HfAg₂Te₃ (C2/m, no. 12) was studied in r2SCAN+rVV10, where its ΔE_hull equals 23 meV/atom, its atomization energy per atom equals 3.93 eV/atom, its calculated density equals 7.82 g/cm^3 and its formation energy E_f calculated with spin–orbit coupling (SOC) equals -0.502 eV/atom. Within r²SCAN, RbGe (I4₁/acd, no. 142) is found to have a Rb 4p orbital occupancy per atom of 6.0, a band center ε_4p − E_VBM of occupied Rb states of -12.39 eV, a Ge 4s orbital occupancy per atom of 1.6, a band center ε_4s − E_VBM of occupied Ge states of -6.94 eV, a Ge 4p orbital occupancy per atom of 3.0 and a band center ε_4p − E_VBM of occupied Ge states of -1.51 eV. Within r²SCAN, W3PdB3 (Cmcm) is found to have a real part of the dielectric constant at a wavelength of 633 nm of 5.8 and an Im(ε) at 633 nm of 25. Within r2SCAN+rVV10, C6H8Mn3O10P2 (P21/c) is found to have a shortest H–C distance of 1.09 Å, a shortest C–O distance of 1.25 Å, a shortest P–O distance of 1.53 Å and a shortest Mn–O distance of 2.01 Å.